[GGA-PBEsol] LaCe₃In₂Ge₄ [Amm2]: mean Ce–neighbor distance (15 nearest neighbors) = 3.434 Å